{"compound": "Rh5AgZn6", "space_group": "Immm", "method": "r2SCAN meta-GGA", "shear modulus of elasticity [GPa]": 74, "Young modulus [GPa]": 195}
{"compound": "YNi2Ga", "space_group": "Pmma", "method": "r2SCAN meta-GGA", "E_form [eV atom⁻¹]": -0.55}